Simulation summary

## EuOsO4 (P-1)
r2SCAN meta-GGA results
resistivity times mean free path along worst axis: 172 ×10⁻¹⁶ Ω m²
spin polarisation of current: 68 %

## CsKAgSb (P21/m)
r²SCAN+rVV10 shifted to the HSE06 gap results
calculated onset above band gap: 0.53 eV
onset of direct absorption at 10 per μm: 2.43 eV
efficiency of an ideal solar cell 0.5 μm thick by direct absorption: 19.1 %

## CaBiGaO5 (C2/c)
r²SCAN + SOC results
valence spin splitting: 0.00 meV
valence spin splitting coefficient α: 0.00 eV Å
conduction spin splitting: 0.00 meV
conduction spin splitting coefficient α: 0.00 eV Å

## K3TlBr4 (I4/mmm)
r²SCAN+rVV10 results
electrons per atom (filled shells, K 3p): 6.0
band centre from the valence band top (filled shells, K 3p): -12.78 eV
electrons per atom (filled shells, Tl 6s): 1.9
band centre from the valence band top (filled shells, Tl 6s): -3.78 eV
electrons per atom (filled shells, Tl 6p): 0.9
electrons per atom (filled shells, Br 4p): 5.7